According to MACE-MPA-0+D3(BJ) (machine-learned potential), bromine at the selenium position (Br_Se) (site 2 of 2) in S1 Se2 Te1 W2 (space group P3m1) (sublattice concentration 1/8) has a substitution energy E_sub of 0.52 eV.